Simulation summary

Compound & Symmetry & Case & Method & Remark & Result \\
\hline
Ga-doped wurtzite Al0.75Sc0.25N with Ga on 33.3% of cation sites & - & stress-free, Al20Ga16Sc12N48 SQS supercell, one configuration, monodomain & r²SCAN & not checked against measurements & elastic constant C11 317 GPa; elastic constant C12 141 GPa; elastic constant C13 122 GPa; elastic constant C33 266 GPa; elastic constant C44 94 GPa \\
single Pd atom on free-standing graphene with a mono-H-terminated divacancy (4 rim atoms, one H each) & - & - & HSE06+rVV10 on r2SCAN+rVV10 geometries & not checked against measurements & through-sheet diffusion barrier from where the atom lands 1.46 eV \\
gaseous Ge(NH2)⁻ & - & anion of: amidogermanium & ωB97M-V//ωB97X-D3(BJ) & - & spin multiplicity of the ground state 3 \\
formation of [Cu(C2H8N2)(H2O)]⁺ from [Cu(H2O)4]⁺ and C2H8N2 in water with loss of 3 H2O & - & ligand, in any protonation state: ethylenediamine & ωB97M-V/C-PCM//B3LYP-D4 with no outer waters & the same calculation in ωB97M-V/SMD missed its lab check & log K for binding at 25 °C 12.9 \\
beta-Si3N4 & P63/m & B on Si's site next to P on Si's site, charge +1, spin 1/2, about C1 symmetry, nucleus: Si with 4 N at 1.72 to 1.77 Å, 3.25 Å from the atom with the most spin & r2SCAN on HSE06 geometries & the isotropic part lacks core polarization & ²⁹Si isotropic hyperfine coupling constant 5.60 MHz; ²⁹Si dipolar hyperfine coupling T (A∥ = a_iso + 2T) -0.45 MHz \\
elemental silicon & - & substitutional Ag dopant, q = +1, defect density 1×10²⁰ cm⁻³, without phonon-carrier scattering & r2SCAN + T-matrix and Boltzmann transport & this method missed its lab check on dopants that give free carriers; rough, as its electronic state depends on the k-points; sensitive to a small gap between the defect's levels & average phonon-defect relaxation rate 1/τ at 1 THz, force-constant change only 2.4 ns⁻¹; average phonon-defect relaxation rate 1/τ at 1.5 THz, force-constant change only 27 ns⁻¹; average phonon-defect relaxation rate 1/τ at 2 THz, force-constant change only 350 ns⁻¹; average phonon-defect relaxation rate 1/τ at 3 THz, force-constant change only 190 ns⁻¹; average phonon-defect relaxation rate 1/τ at 4 THz, force-constant change only 170 ns⁻¹; average phonon-defect relaxation rate 1/τ at 6 THz, force-constant change only 130 ns⁻¹ \\
hydroxylated α-cristobalite SiO2(101) with 4.9 single silanols per nm² & - & reaction O-Ta(NMe2)4* + H2O → O-Ta(NMe2)3(OH)* + HNMe2 (co-reactant's ligand exchange; following O-H* + Ta(NMe2)5 → O-Ta(NMe2)4* + HNMe2; the grafted Ta is bonded to one O of the surface), 1.63 nm² supercell & transition-state theory on rev-vdW-DF2//r2SCAN+rVV10 & r2SCAN+rVV10 missed its lab check on barriers & log10 of the reaction rate per free site in s⁻¹ from the gas at 1 Torr and 200 °C 4.8; log10 of the reaction rate per free site in s⁻¹ from the gas at 1 Torr and 300 °C 4.2; log10 of the reaction rate per free site in s⁻¹ from the gas at 1 Torr and 400 °C 3.9; log k (base 10, s⁻¹) referenced to the adsorbed state, T = 100 °C 8.9; log k (base 10, s⁻¹) referenced to the adsorbed state, T = 200 °C 9.6; log k (base 10, s⁻¹) referenced to the adsorbed state, T = 300 °C 10.0 \\
N2 adsorbed on bare W(110) & - & coverage 0.88 per nm², intact & vdW-DF2 & - & shortest bond from adsorbate N to surface W 2.11 Å \\
F⁺ + Br + 2e⁻ channel in the electron ionization of gas-phase BrF & - & - & B2GP-PLYP-D3(BJ)//ωB97X-D3(BJ) & not checked against measurements & thermodynamic threshold (T = 0 K) 19.76 eV \\
the Σ13 (320)[001] symmetric tilt grain boundary in β-Sn & - & - & PBEsol & the same calculation in r2SCAN missed its lab check; may depend on the cell's size & σGB (grain boundary energy) 0.245 J m-2 \\
unsupported c-HfO2(111) film (P-43m, 5 cation layers) & - & 2 O replaced by NH on each surface per 44 Å² cell & LDA on r2SCAN+rVV10 geometries & not checked against measurements & ΔE_bulk of the parent phase relative to the m-phase (P21/c) 127.7 meV per cation \\
the Σ3 (77-5)/(-1 -1 11)[1-10] asymmetric tilt grain boundary in rock-salt TiN & - & - & PBEsol + Landauer transport & the same calculation in r2SCAN missed its lab check on pure metals' clean boundaries & RA 1.94 fΩ m²; mean electron reflectivity seen from the (77-5) grain 72.3 %; mean electron reflectivity seen from the (-1 -1 11) grain 68.2 %; Landauer conductance per unit area 0.3630 ×10¹⁵ S/m² \\
amorphous In-Ga-O with In:Ga = 1:5 & - & Ga atom (bonded to 5 O; 3.56 Å from the defect) at an O vacancy holding one H (charge -1; as H on metal; the missing O was bonded to 3 Ga; nearest metals Ga at 2.1 Å, Ga at 2.2 Å, Ga at 2.3 Å, Ga at 3.1 Å and Ga at 3.7 Å) & LAK on r2SCAN geometries & such values missed their lab check; a learned potential made the glass; metals trap two of the electrons, and in HSE06 such forms are almost never as stable as charge +1; includes a lasting rearrangement of the glass & nuclear quadrupole coupling constant C_Q of ⁷¹Ga 20.2 MHz \\
hexagonal wurtzite AlN having Ca on 12.5% of its cation sites and compensating vacancies on 4.17% of its N sites & - & stress-free, Al42Ca6N46 SQS supercell, one configuration, monodomain & r2SCAN+rVV10 & not checked against measurements & piezoelectric constant e33 1.69 C/m²; piezoelectric constant e31 -0.64 C/m²; piezoelectric constant e15 -0.41 C/m²; piezoelectric stress constant e31,f of a clamped thin film -1.26 C/m² \\
Ga2O3 (amorphous) & - & Ga atom (neighbours O at 1.87, 1.92, 1.92 and 1.92 Å; nearest metal Ga at 2.77 Å; 1.81 Å from the defect) at an O vacancy (charge +1; the missing O was bonded to 3 Ga; nearest metals Ga at 1.5 Å, Ga at 1.8 Å, Ga at 2.3 Å, Ga at 3.2 Å and Ga at 3.3 Å) & LAK on r2SCAN geometries & not checked against measurements; a learned potential made the glass; the isotropic part lacks core polarization; this form is never the stable one in HSE06 & isotropic hyperfine parameter for ⁶⁹Ga 722 MHz; principal value of A(⁶⁹Ga) with the smallest magnitude 668 MHz; gallium-69 principal hyperfine parameter A of intermediate magnitude 672 MHz; ⁶⁹Ga hyperfine tensor eigenvalue of greatest magnitude 825 MHz \\
F_O defect in a-In-Ga-Zn-O with a cation ratio of In:Ga:Zn = 3:2:1 & - & Fermi energy at the conduction band edge, ½F2 and ½O2 reference states, O site formerly bound to Ga (1.82 Å), Zn (1.88 Å), In (2.14 Å) & r²SCAN & a learned potential made the glass; not checked against measurements; one site in one model & formation energy in charge state +1 -1.14 eV \\
Hf0.5Zr0.5O2 (polar orthorhombic Pca2₁) doped with La on 6.25% of the cation sublattice and charge-balanced by vacancies on 1.56% of O sites & - & (111) layer biaxially strained by -2%, one Hf15Zr15La2O63 quasirandom cell, no configurational averaging & r2SCAN+rVV10 & - & effective CN of O 3.3; average bond length lav of O 2.127 Å \\
Al at the Σ5 (210)[001] symmetric tilt grain boundary in fcc Cu & - & substitutional at Cu site, 3.5 solute atoms/nm² & r²SCAN & - & shortest Al–Cu interatomic distance 2.63 Å; Bader charge qB of the Al impurity 1.41 e; dilation normal to the GB plane relative to the clean GB 0.11 Å \\
SiF2I2 surface species on a CoSi2(111) slab with silicon termination & - & - & r2SCAN+rVV10//rev-vdW-DF2 & the same calculation in rev-vdW-DF2 missed its lab check & Ead (negative = bound) -0.50 eV; formation energy relative to HF(g), SiH4(g), HI(g) and H2(g) -4.49 eV \\
the reaction cyclo[CH(O)CHCHCHCH]* → (Cp)* + O* on Ni(111) & - & - & rev-vdW-DF2 & this method missed its lab check & forward activation barrier from the adsorbed reactant 0.41 eV \\
trilayer WSe2–MoSe2–WSe2 stacked AbA–BcB–CaC from the bottom up & - & stacking listed bottom to top, anions in uppercase, layers strained to a common in-plane lattice constant & HSE06-D3(BJ) on r2SCAN+rVV10 geometries & not checked against measurements & dipole potential step (upper vacuum relative to lower vacuum) -91.4 mV; out-of-plane dipole moment per unit area P_2D (positive upward) -0.809 pC/m \\
otherwise bare Ge(001)-2×1 surface with a full top layer of Si atoms & - & reaction PH3(g) → PH2* + H* (dissociative adsorption) at the two atoms of one dimer (bare Si and bare Si), 2.56 nm² supercell & transition-state theory on rev-vdW-DF2//r2SCAN+rVV10 & r2SCAN+rVV10 missed its lab check on barriers & log10 of the reaction rate per free site in s⁻¹ from the gas at 1 Torr and 500 °C 4.7; log k (base 10, s⁻¹) referenced to the adsorbed state, T = 300 °C 7.5; log k (base 10, s⁻¹) referenced to the adsorbed state, T = 400 °C 8.2; log k (base 10, s⁻¹) referenced to the adsorbed state, T = 500 °C 8.8 \\
wurtzite AlN with substitutional Ti (4.17% of cations) and substitutional C (4.17% of anions) & - & stress-free, Al46Ti2C2N46 SQS supercell, one configuration, monodomain & PBEsol & not checked against measurements & piezoelectric constant e33 1.65 C/m²; piezoelectric constant e31 -0.63 C/m²; piezoelectric constant e15 -0.30 C/m²; piezoelectric stress constant e31,f of a clamped thin film -1.17 C/m² \\
Ru & P63/mmc & free-standing 1.07 nm thick (0001) film, 5 atomic layers, with 7.9 O atoms/nm² adsorbed in an ordered layer on the top face & PBEsol on rescaled r2SCAN geometries & this method missed its lab check on elements' work functions & work function Φ averaged over both faces 5.42 eV \\
β-yttrium(III) fluoride & - & Sn dopant on an Y site, μi = μi(pure element) for every species & rev-vdW-DF2 with HSE06 band edges & not checked against measurements & defect formation energy at mid-gap 7.74 eV; energetically most favorable charge state, Fermi level halfway between VBM and CBM -1 e \\
isolated molybdenum adatom on an unsupported phosphorene monolayer & - & - & HSE06 & the same atoms are lower as another defect; such sites, shapes and spins missed their lab check & net spin magnetic moment (q = +1) 1 Bohr magnetons; shortest Mo–P interatomic distance at charge +1 2.29 Å; z(Mo) − z(outer atomic plane), charge state q = +1 1.36 Å; Bader net charge on molybdenum in charge state +1 0.69 e; net spin magnetic moment (q = 0) 2 Bohr magnetons; shortest Mo–P interatomic distance at charge 0 2.20 Å \\
Y in place of Al at the 180° domain wall on (10-10) in wurtzite AlN & - & the zigzag inversion boundary IDB*, at +2% biaxial strain across the polar axis, charge 0, one defect per 93 Å² of wall & HSE06 on r2SCAN+rVV10 geometries & not checked against measurements & trapping energy of the defect at the domain wall, positive if attractive 0.155 eV; absolute difference in defect energy between the two domains 0.000 eV \\
wurtzite Al0.75Sc0.25N with Ge on 6.25% of the cation sites and compensating vacancies on 2.08% of the cation sites & - & stress-free, one quasi-random Al32Sc12Ge3N48 cell & r2SCAN+rVV10 & this method missed its lab check & optical dielectric constant normal to the c-axis 4.87; electronic contribution-only relative permittivity ε∞,33, 3 ∥ c 5.08 \\
wurtzite ZnO & P63mc & vacancy of Zn, net spin 3 μB at charge +1 and 2 μB at charge 0 & HISS & this method missed its lab check & (1+/0) thermodynamic transition level above the valence band edge 0.87 eV; (1+/0) thermodynamic transition level below the conduction band edge 2.59 eV \\
HfO2 (polar orthorhombic Pca2₁) doped with Mg on 6.25% of the cation sublattice and charge-balanced by vacancies on 3.12% of O sites & - & (001) layer biaxially strained by 0%, one Hf30Mg2O62 quasirandom cell, no configurational averaging & r2SCAN+rVV10 & not checked against measurements & a lattice parameter 5.204 Å; unit-cell dimension along the b axis 5.024 Å; unit-cell dimension along the c axis 5.059 Å \\
amorphous In-Ga-Zn-O (In:Ga:Zn = 1:3:2) & - & O atom (neighbours Ga at 1.93 Å (which has 4 O), Zn at 1.99 Å (4 O), Zn at 2.01 Å (4 O), In at 2.32 Å (5 O)), quenched, defect-free, sample ID 1, 1 eV broadening applied, energy calibrant: measured ZnO peak & LAK with a full core hole on r2SCAN geometries & not checked against measurements; a learned potential made the glass & O K-edge XANES peak height (absolute cross section, peak 1 of 3) 1.21 Mb; absolute height of the 2nd of 3 peaks in the oxygen K-edge absorption spectrum 0.47 Mb; O K-edge absorption cross section at the 3rd of 3 peaks 0.41 Mb \\
SiC & F-43m & recoiling C atom, bonded to 4 Si, 184-atom cell at 0 K, kicked along [1 0.08 0.09], 55° from pointing at a bonded neighbour, on a line that passes 0.5 Å from the C atom 4.3 Å ahead, one trajectory after a recoil of 22.6 eV & HSE06 on r2SCAN geometries & not checked against measurements & trajectory's peak potential energy above that of the defect-free crystal 19.09 eV \\